We ran r²SCAN+rVV10 on a shorted capacitor of polar (Pca21) Hf0.5Zr0.5O2 (001) between RuAl(110) electrodes (8 cation planes thick, ordered alloy, CsCl-type RuAl strained to fit the film, abrupt single-domain model, polarization counted from cubic fluorite, with 1/2 F added for each outermost cation at its top interface, polarized toward the top interface) (remark: not checked against measurements) and found that its through-thickness electric field in the film (positive along P, negative against it) is 2.7 MV/cm.
We ran r²SCAN+rVV10 on a shorted capacitor of polar (Pca21) HfO2 (001) between W(110) electrodes (8 cation planes thick, bcc W strained to fit the film, abrupt single-domain model, polarization counted from cubic fluorite, with 1/2 N added for each outermost cation at its top interface, polarized toward the top interface) (remark: not checked against measurements) and found that its through-thickness electric field in the film (positive along P, negative against it) is 1.0 MV/cm.
When a short-circuited LaNiO3(001)/ZrO2(001)/LaNiO3(001) capacitor with a polar Pca2_1 film and LaO-terminated electrodes (8 cation layers thick, cubic perovskite LaNiO3 electrodes strained to the film, abrupt single-domain model, P relative to cubic fluorite) is calculated with PBEsol in Quantum ESPRESSO on r²SCAN+rVV10 geometries (remark: not checked against measurements; the electrode is strained by up to 5.7%; an electrode reconstructed), the through-thickness electric field in the film (positive along P, negative against it) is -1.9 MV/cm.
When a shorted metal-ferroelectric-metal structure of Pca2_1 ZrO2(001) with N-terminated ZrN(111) as top and bottom electrodes (8 cation planes thick, rock-salt ZrN strained to fit the film, single domain, polarization counted from cubic fluorite) is calculated with RPBE on r²SCAN+rVV10 geometries (remark: not checked against measurements; the electrode is strained by up to 6.2%; an electrode reconstructed; an interface reacted), the through-thickness electric field in the film (positive along P, negative against it) is -3.2 MV/cm.
We ran RPBE on r²SCAN+rVV10 geometries on a shorted metal-ferroelectric-metal structure of Pca2_1 ZrO2(001) with Ti-terminated TiN(111) as top and bottom electrodes (8 cation planes thick, rock-salt TiN strained to fit the film, abrupt single-domain model, polarization counted from cubic fluorite, with 1/2 O removed and 1/2 F added for each outermost cation at its top interface, polarized away from the top interface) (remark: not checked against measurements; a band edge is near the Fermi level in r2SCAN+rVV10, so carriers may spill into the film) and found that its through-thickness electric field in the film (positive along P, negative against it) is -2.6 MV/cm.
We ran TASK on r²SCAN+rVV10 geometries on a wurtzite-type Al0.67Sc0.33N(0001) capacitor with Ti-terminated TiN(111) electrodes at zero bias (8 cation planes thick, ordered alloy with zigzag chains of the rarer cation, rock-salt TiN strained to fit the film, single domain, with 1/3 F added for each outermost cation at its top interface, polarized away from the top interface) (remark: not checked against measurements; the electrode is strained by up to 5.6%; an interface reacted; a band edge is near the Fermi level in r2SCAN+rVV10, so carriers may spill into the film) and found that its through-thickness electric field in the film (positive along P, negative against it) is 8.7 MV/cm.
We ran TASK on r²SCAN+rVV10 geometries on a shorted capacitor of polar (Pca21) Hf0.5Zr0.5O2 (001) between W(110) electrodes (8 cation planes thick, ordered alloy, bcc W strained to fit the film, abrupt single-domain model, polarization counted from cubic fluorite, with 1/2 O added for each outermost cation at its top interface, polarized toward the top interface) (remark: not checked against measurements) and found that its through-thickness electric field in the film (positive along P, negative against it) is -0.2 MV/cm.
When a shorted metal-ferroelectric-metal structure of Pca2_1 HfO2(001) with Ru(0001) as top and bottom electrodes (8 cation layers thick, hcp Ru strained to match the film, abrupt interfaces, single domain, polarization relative to cubic fluorite) is calculated with PBEsol on r²SCAN+rVV10 geometries (remark: not checked against measurements; the electrode is strained by up to 6.4%), the through-thickness electric field in the film (positive along P, negative against it) is 2.7 MV/cm.
When a shorted capacitor of polar (Pca21) ZrO2 (111) between Ru(0001) electrodes (6 cation planes thick, hcp Ru strained to fit the film, abrupt single-domain model, polarization counted from cubic fluorite, with 1/2 O removed for each outermost cation at its top interface, polarized toward the top interface) is calculated with TASK on r²SCAN+rVV10 geometries (remark: not checked against measurements), the through-thickness electric field in the film (positive along P, negative against it) is -1.0 MV/cm.
When wurtzite Al0.67Sc0.33N(0001) grown on Mo(110) and capped with W(110), under short-circuit conditions (8 cation planes thick, ordered alloy with zigzag chains of the rarer cation, bcc Mo and bcc W strained to fit the film, abrupt single-domain model, polarized toward the top interface) is calculated with RPBE on r²SCAN+rVV10 geometries (remark: not checked against measurements), the through-thickness electric field in the film (positive along P, negative against it) is 2.3 MV/cm.
We ran RPBE on r²SCAN+rVV10 geometries on a wurtzite Al0.67Sc0.33N(0001) thin-film capacitor with its top and bottom Mo(110) electrodes shorted together (8 cation planes thick, ordered alloy with zigzag chains of the rarer cation, bcc Mo strained to fit the film, abrupt single-domain model, with Al in place of all the outermost cations at its top interface, polarized toward the top interface) (remark: not checked against measurements) and found that its through-thickness electric field in the film (positive along P, negative against it) is 2.3 MV/cm.
We ran PBEsol on r²SCAN+rVV10 geometries on a tetragonal P4mm KNbO3(001) ferroelectric capacitor with Rh(001) electrodes under short-circuit boundary conditions (film of 16 cation planes, NbO2 (bottom) and KO (top) terminations, fcc Rh electrodes coherently strained to the film, sharp interfaces, monodomain, spontaneously switched from P down to P up) (remark: not checked against measurements; a band edge is near the Fermi level in r2SCAN+rVV10, so carriers may spill into the film) and found that its through-thickness electric field in the film (positive along P, negative against it) is -0.4 MV/cm.
We ran RPBE on r²SCAN+rVV10 geometries on a shorted capacitor of polar (Pca21) Hf0.5Zr0.5O2 (001) between Ti-ended TiN(111) electrodes (8 cation planes thick, ordered alloy, rock-salt TiN strained to fit the film, abrupt single-domain model, polarization counted from cubic fluorite, with W in place of the metal of the electrode's first plane at its top interface, polarized toward the top interface) (remark: not checked against measurements) and found that its through-thickness electric field in the film (positive along P, negative against it) is 3.4 MV/cm.
When a polar o-phase (Pca21) Hf0.5Zr0.5O2 (111) layer between two grounded Ir (111) contacts (6 cation planes thick, ordered alloy, fcc Ir strained to fit the film, abrupt single-domain model, polarization counted from cubic fluorite, with 1/2 O removed and 1/2 F added for each outermost cation at its top interface, polarized toward the top interface) is calculated with RPBE on r²SCAN+rVV10 geometries (remark: not checked against measurements), the through-thickness electric field in the film (positive along P, negative against it) is -0.1 MV/cm.
We ran RPBE on r²SCAN+rVV10 geometries on FE Hf0.5Zr0.5O2(001) (Pca2_1) between Si-terminated CoSi2(001) plates with no voltage across them (8 cation planes thick, ordered alloy, fluorite-type CoSi2 strained to fit the film, abrupt single-domain model, polarization counted from cubic fluorite, with 1/2 O removed and 1/2 F added for each outermost cation at its top interface, polarized away from the top interface) (remark: not checked against measurements; the electrode is strained by up to 5.1%) and found that its through-thickness electric field in the film (positive along P, negative against it) is 1.8 MV/cm.
When a shorted capacitor of tetragonal (P4mm) PbTiO3 (001) between Al(001) electrodes (16 cation planes thick, ending in TiO2 below and PbO above, fcc Al strained to fit the film, abrupt single-domain model, polarized away from the top interface) is calculated with r²SCAN+rVV10 (remark: not checked against measurements; an electrode reconstructed; sensitive to the k-mesh; carriers spilled into the film in r2SCAN+rVV10, so barriers and fields reflect a pinned band edge, not the interface), the through-thickness electric field in the film (positive along P, negative against it) is -2.6 MV/cm.